Within rev-vdW-DF2, CoHCl adsorbed on the Co (0001) facet is found to have a shortest bond from adsorbate Co to surface Co of 2.23 Å, a smallest bond length between Cl of the adsorbate and Co of the surface of 2.36 Å, a smallest bond length between H of the adsorbate and Co of the surface of 1.66 Å, an internal Co-Cl bond length of the adsorbate of 2.19 Å and an internal Co-H bond length of the adsorbate of 1.62 Å.